Calculated properties

Crystal	Symmetry	Case	Method	Remark	Result
In-Zn-O in the amorphous phase (In:Zn at. ratio 2:1)	-	hydroxyl's O at interstitial H (charge +1)	r²SCAN with half a core hole	such values missed their lab check; a learned potential made the glass; some sites aren't minima in HSE06; some sites include a lasting rearrangement of the glass	spread (1 s.d.) of the shift in the centre of gravity of the O K-edge absorption among 32 sites 0.22 eV; averaged shift in the mean absorption energy of the O K edge relative to the same atom without the defect, 5 sites bonded to 2 In 1.48 eV; change in centroid energy of an atom's O K-edge absorption on introducing the defect, averaged over the 10 sites with a first coordination shell of 2 In and 1 Zn 1.54 eV; averaged shift in the mean absorption energy of the O K edge relative to the same atom without the defect, 10 sites bonded to 3 In 1.45 eV; change in centroid energy of an atom's O K-edge absorption on introducing the defect, averaged over the 3 sites with a first coordination shell of 1 In and 1 Zn 1.79 eV; change in centroid energy of an atom's O K-edge absorption on introducing the defect, averaged over the 4 sites with a first coordination shell of 1 In and 2 Zn 1.34 eV
CH3 adsorbed on an aluminum-terminated RuAl(100) slab precovered with 5.6 chlorine atoms per nm²	-	1.07 nm² cell	r²SCAN+rVV10//rev-vdW-DF2	the same calculation in rev-vdW-DF2 missed its lab check on clean surfaces; the search may have missed a lower arrangement of the layer	adsorption energy E_ads (negative = bound) -1.93 eV; shift in adsorption energy vs. the clean surface (positive if weaker) 0.19 eV
scandium trialuminide	Pm-3m	substitutional Si on the Sc sublattice at an anti-phase boundary on (111), with a shift of 1/2[1-10], relative to its site in the bulk	PBEsol on rescaled r²SCAN geometries (VASP)	not checked against measurements; the reference site may not be converged	E_seg (1.2 Å from the fault midplane, coordinated by 11 Al + 1 Sc) -0.936 eV; site energy at 3.5 Å from the fault center with 12 Al neighbors -0.255 eV
ordered Mg0.5Zn0.5Se	P-4m2	Sn substitutional on Mg (SnMg), an ordered alloy	G0W0 from r²SCAN + r²SCAN+rVV10 relaxation energies	the host's gap may be too narrow; not converged with the cell's size; not checked against measurements	(+2/+1) CTL above the VBM 1.69 eV; (+1/0) CTL above the VBM 2.05 eV
bilayer of SnSSe (S-Sn-Se from the bottom) midway between AbC AbC and AbC BcA stacking	-	sites lettered from the bottom, anions in capitals	rev-vdW-DF2	not checked against measurements; sensitive to the choice of valence shells	stacking energy relative to AbC AbC 30.74 meV per unit cell; interlayer spacing d (between the facing atomic planes) 3.121 Å
amorphous AlF3 (a-AlF3)	-	ligand transfer F* + B(CH3)3 → CH3* + BF(CH3)2, which hands CH3 to a top Al atom (originally bonded to 5 F), 1.39 nm² cell	r²SCAN+rVV10	one site of one small amorphous model	interatomic C-Al distance in the activated complex (bond made by the reaction) 2.00 Å; interatomic B-F distance in the activated complex (bond made by the reaction) 1.46 Å; interatomic B-C distance in the activated complex (bond cleaved by the reaction) 2.30 Å; interatomic F-Al distance in the activated complex (bond cleaved by the reaction) 1.91 Å; lower limit of the imaginary vibrational frequency at the transition state 167 cm-1
WC	P-6m2	WC-type structure, in compression along [10-10], other stresses relaxed	r²SCAN	-	strain energy at 0.8% compressive strain 1.4 meV/atom; strain energy at 2% compressive strain 8.6 meV/atom; strain energy at 4% compressive strain 35.5 meV/atom; strain energy at 6% compressive strain 82.3 meV/atom; strain energy at 8% compressive strain 151.4 meV/atom; strain energy at 10% compressive strain 243.6 meV/atom
bimolecular gas-phase insertion step SiHCl + SiH2I2 → SiH2ClSiHI2	-	-	ωB97X-D3(BJ)	-	interatomic distance of the former Si–H bond in the product 3.12 Å; MBO of the broken Si–H bond in the product 0.00; Si-Si distance (new bond in the product) 2.31 Å; Si-Si Mayer bond order (new bond in the product) 0.92; Si-H distance in the product (new bond) 1.48 Å; BO_Mayer(Si–H) of the new bond in the product 0.95
baddeleyite (zirconium dioxide)	-	O interstitial (O_i), net spin 1 μB at charge +1 and 0 μB at charge 0	HISS	one charge is never the lowest (negative U); this method missed its lab check	(+1/0) CTL above the VBM 1.40 eV; (+1/0) CTL below the CBM 4.74 eV
aminated m-HfO2(001) surface, with 3.8 nm⁻² bridging NH2 and 3.8 nm⁻² bridging OH	-	recoil ejection of Hf from the surface, kick along the outward normal to the Hf atom, which has 5 Hf-O and 1 Hf-N bonds to the surface and lies 2.15 Å below the highest atom, 1.06 nm² cell at 0 K, one trajectory after a recoil of 12.29 eV	r²SCAN molecular dynamics	may be off, as the trajectory didn't conserve energy well	ejection angle from the surface normal as the HfO(NH2)(OH) clears the surface 31 degrees; E_trans,∥(HfO(NH2)(OH)) on clearing the surface 0.19 eV; ro-vibrational KE of HfO(NH2)(OH) upon detachment from the surface 0.59 eV; lattice kinetic energy as the departing HfO(NH2)(OH) clears the slab 2.03 eV; largest slab-atom displacement at the moment the ejected HfO(NH2)(OH) comes clear 1.47 Å
reaction TiCp2* → Ti(cyclo[CCHCHCHCH])(Cp)* + H* on Si/Ti-terminated C54-TiSi2(131) (axes a < b < c)	-	-	r²SCAN+rVV10//rev-vdW-DF2	this method puts whole depositions too far uphill; an adsorbate's ring lies on the surface, and has nearly left its metal	reaction energy with each species adsorbed separately 0.04 eV
Ga-Zn-O in the amorphous phase (Ga:Zn at. ratio 1:2)	-	O atom (bonded to 2 Ga and 1 Zn; to 2 Ga and 2 Zn without the defect; 3.10 Å from the defect) at interstitial H (charge -1; as a hydroxyl; nearest metals Ga at 2.5 Å, Zn at 2.6 Å, Zn at 2.7 Å, Zn at 2.8 Å and Ga at 2.8 Å)	r²SCAN	such values missed their lab check; a learned potential made the glass; metals trap two of the electrons, and in HSE06 such forms are almost never as stable as charge +1; the sign means little, as η is near 1	C_Q(¹⁷O) -3.37 MHz; quadrupolar asymmetry 0.96
clean GaP (110)	-	reaction Al (adatom) + Ga (top layer) → Al (top layer) + Ga (adatom) (incorporation of an adatom), 1.25 nm² cell	r²SCAN+rVV10	not checked against measurements	reaction energy for incorporation (negative = exothermic) -0.65 eV
aluminum nitride	-	Be–C defect pair (BeAl–CN), charge -1, spin 1/2, about C3v symmetry, nucleus: Al with 4 N at 1.89 to 1.93 Å, 2.94 Å from the atom with the most spin	HSE	-	aluminum-27 nuclear quadrupole coupling eQV_zz/h 4.04 MHz; η_EFG 0.00; net unpaired spin inside the atomic Voronoi polyhedron 0.005 electrons; local p-channel spin population (PAW-sphere projection) -0.002 electrons; d contribution to the site's PAW-sphere spin magnetisation 0.001 electrons
prereaction complex for gas-phase formation of Ru(OH)3F2 and HF from Ru(OH)2F3 and H2O by protonolysis	-	doublet	PW6B95-D3(BJ)//ωB97X-D3(BJ)	not checked against measurements	298 K enthalpy referenced to the isolated reactants -48.0 kJ/mol
O vacancy near the interface of Hf0.5Zr0.5O2/SiO2 on Si(001)	-	1.0 Å into the amorphous SiO2 from interface 4, the lower (001) face of Si against SiO2, at a site bonded to 2 Si	HSE	one site in one model; a metastable level; not converged with the cell's size; this method missed its lab check	defect level (+2/+1) above E_V of silicon 0.66 eV; E_CBM(Si) − ε(+2/+1) 0.46 eV; ε(+2/+1) − E_VBM, a-Hf0.5Zr0.5O2 3.95 eV; trap depth below the conduction band of amorphous Hf0.5Zr0.5O2, +2/+1 transition 1.36 eV; ε(+2/+1) − E_VBM, a-SiO2 4.45 eV; trap depth below the conduction band of amorphous SiO2, +2/+1 transition 3.02 eV
In-Ga-O in the amorphous phase (In:Ga at. ratio 3:1)	-	O atom (bonded to 1 In and 2 Ga; 2.91 Å from the defect) at an O vacancy (charge +2; the missing O was bonded to 3 In and 1 Ga; nearest metals In at 2.1 Å, Ga at 2.4 Å, In at 2.5 Å, In at 2.7 Å and Ga at 3.3 Å)	LAK on r²SCAN geometries	such values missed their lab check; a learned potential made the glass; the sign means little, as η is near 1	C_Q(¹⁷O) 4.31 MHz
reaction Rh(CH2CHCH2)(CO)2* → Rh(CH2CCH2)(CO)2* + H* on Si-terminated MnP-type RhSi(011) (axes b < a < c) precovered with 3.8 CH2CHCH2 per nm²	-	1.58 nm² cell	harmonic transition-state theory on RPBE//rev-vdW-DF2	the layer has a lower arrangement that the search missed; the surface itself rearranges; the barrier may be too low, as DFT didn't follow the whole path; may be too fast, as any rise to the separated fragments isn't counted; the reactant is unbound in this method, so this means little	log10(k_f/s⁻¹) at 200 °C 1.2; log10(k_f/s⁻¹) at 300 °C 3.4; log10(k_f/s⁻¹) at 400 °C 5.0
Ga-Zn-O in the amorphous phase (Ga:Zn at. ratio 2:1)	-	Ga atom (bonded to 4 O; 2.65 Å from the defect) at interstitial H (charge -1; as H on metal; nearest metals Ga at 1.5 Å, Zn at 2.2 Å, Ga at 2.7 Å, Ga at 3.2 Å and Zn at 3.7 Å)	HSE06 on r²SCAN geometries	such values missed their lab check; a learned potential made the glass; usually not the lowest form at this charge	C_Q(⁷¹Ga) 15.1 MHz
α-quartz silica	P3_221	K in an interstitial position (K_i), charge 0, spin 1/2, about C1 symmetry, nucleus: O with 2 Si at 1.60 to 1.61 Å, 3.59 Å from the atom with the most spin, mean of 2 alike	HSE	this charge is never the stable one	¹⁷O isotropic hyperfine coupling constant -14.4 MHz; ¹⁷O anisotropic HFCC A_aniso (A∥ = A_iso + 2A_aniso) -1.23 MHz; ¹⁷O NQCC -5.53 MHz; η_EFG 0.15; net unpaired spin inside the atomic Voronoi polyhedron 0.031 electrons; site-projected net spin of s character (PAW sphere) 0.002 electrons
interstitial H near the interface of Si3N4 on the polar faces of GaN	-	2.7 Å into the amorphous Si3N4 from interface 1, the Ga face, (0001), of GaN against Si3N4, bonded to 1 N at charge +2, bonded to 1 Si at charge -1	TASK	one site in one model; the defect moves or rebonds away from this site; its depth differs with its charge; the same calculation in HSE06 missed its lab check	(+1/-1) charge transition level above the VBM of GaN 2.43 eV
hydroxylated α-Al2O3(0001) slab bearing 15.3 bridging OH per square nanometer of surface	-	band of the O-H stretch of hydrogen-bonded OH bonded to two Al and Ru (one mode per cell) at the reacting site after the step Ru(chd)(CO)3 → Ru(chd)(CO)2* + CO (chd = 1,3-cyclohexadiene), 1.4 nm² cell	GGA-PBEsol	the product may have lower forms	d_avg of the bonds involved in the stretching mode 0.998 Å
Al(CH2CHCH2)(CH3)(ads) → Al(CH3)(ads) + CH2CHCH2(ads) on Ni2Al3(10-11) with Al termination	-	-	optB88-vdW//rev-vdW-DF2	this method puts whole depositions too far uphill	reaction energy with each species adsorbed separately -0.71 eV
HfZrO4	Pc	C on O's site next to Y on Zr's site, an ordered alloy, in its lowest form at each charge	r²SCAN	the supercell may bias an open shell's anisotropy; not checked against measurements	lowest principal elastic dipole moment at charge +2 and E_F = E_v (positive sign: defect expands the lattice) 10.2 eV; median eigenvalue of P_ij for q = +2 and E_F = E_v (positive = lattice expansion) 16.0 eV; largest elastic dipole eigenvalue at charge +2, Fermi energy at the valence-band maximum (positive if the lattice expands) 22.8 eV
protonolysis reaction SiI3OCH3(g) + HI(g) → SiI4(g) + CH3OH(g)	-	-	PBE0-D3(BJ)//ωB97X-D3(BJ)	-	enthalpy change of the reaction at 298 K 28.6 kJ/mol
Si0.5Ge0.5(100), with OH on each dimer's Si and H on its Ge, on alternate sides of the row	-	gain peak (mostly the symmetric C-H stretch of CH3 bonded to N; the higher in wavenumber of 2 such) in the infrared difference spectrum (after less before, reacting groups only, field normal to the surface, 20 cm-1 line width) of the step O-H* + Hf(NMe2)4 → O-Hf(NMe2)3* + HNMe2, 1.2 nm² cell	r²SCAN+rVV10	not checked against measurements; one random arrangement of the alloy; the product may have lower forms	increase in I_IR per cell, reported as one line of the same peak amplitude 28 km/mol
hexagonal La2O3	P-3m1	Ge on La's site next to interstitial O, charge -1, C1 but nearly Cs symmetry, local vibrational mode: the 5th highest of 5, mostly of atoms other than the defect's O	r²SCAN	its lab check passed, but had no case like this; the structure may be metastable in r2SCAN; the structure changed as it relaxed; may lie within the host's longitudinal optical band	harmonic vibrational frequency 569 cm-1; harmonic LVM frequency with the defect's ¹⁶O replaced by ¹⁸O 568 cm-1
gallium arsenide	F-43m	O interstitial at the Ga-core 30° Shockley partial dislocation, Burgers vector 1/6⟨112⟩, line along ⟨110⟩, glide plane (111), core structure: glide set, with its core atoms paired along the line, one defect per 16.0 Å of line	r²SCAN	-	nearest-neighbour distance of O in the bulk, charge state 0 1.75 Å; Löwdin charge of O in the bulk, charge state 0 -0.73 e; bulk defect relaxation volume (q = 0) 13.2 Å^3
Ir(EtCp)(COD)/O2/H2 thermal ALD process for Ir on Ir(100)	-	doses: 10 Pa for 2 s then 100 Pa for 10 s then 100 Pa for 10 s, with 5 s purges, cod: 1,5-cyclooctadiene	a mean-field microkinetic model on optB88-vdW//rev-vdW-DF2 (worse than guessing on published processes)	this model missed its lab check; the model has no sink for the precursor's carbon, so any that stays limits growth; etching; that may be false, as this functional puts deposition too far uphill; the outcome rests on a by-product's vapour pressure, which is very unsure; etching may be this functional's error	net areal density of Ir atoms added per cycle at 400 °C -0.81 atoms/nm²
IGZO	P2/m	vanadium substitutional on Ga, Ga and Zn ordered in rows, charge 0, spin 1, about Cs symmetry, nucleus: O with 1 Ga at 1.88 Å, 1 V at 1.93 Å and 1 Zn at 2.00 Å, 1.93 Å from the atom with the most spin, mean of 2 alike	HSE	-	¹⁷O principal hyperfine coupling constant (smallest in magnitude) -1.44 MHz; ¹⁷O HFC principal value A_ii (second largest in magnitude) 4.73 MHz; largest-magnitude principal value of the ¹⁷O hyperfine tensor 6.07 MHz; core-polarization contribution to the ¹⁷O isotropic hyperfine coupling constant 0.43 MHz
Ga-Zn-O in the amorphous phase (Ga:Zn at. ratio 5:1)	-	Zn atom (with a share of the trapped electrons; neighbours O at 2.05, 2.08 and 2.13 Å; nearest metal Ga at 2.60 Å; 1.84 Å from the defect) at an O vacancy (charge 0; the missing O was bonded to 2 Ga and 1 Zn; nearest metals Ga at 1.3 Å, Zn at 1.8 Å, Ga at 2.4 Å, Ga at 2.9 Å and Zn at 3.5 Å)	HSE06 ΔSCF on r²SCAN geometries	not checked against measurements; a learned potential made the glass	Zn 2p binding energy relative to the average for zinc in the defect-free film -0.21 eV
rock-salt TaC	Fm-3m	Ni migration by the vacancy mechanism, path: the lowest for long-range travel, on Ta's site, paired with a vacancy of Ta	GGA-PBEsol	a rival form or path lies close; not checked against measurements	lowest principal component of the activation elastic dipole tensor, transition state minus the orientation average of the ground state (positive if the crystal expands) 4.2 eV; second-largest eigenvalue of the migration dipole tensor P_sad − ⟨P_gs⟩, ground state averaged over its orientations, positive sign for dilation 12.5 eV; ΔP_max, largest principal elastic dipole of the transition state after subtracting the orientation-averaged ground-state dipole (positive for dilatation of the crystal) 27.0 eV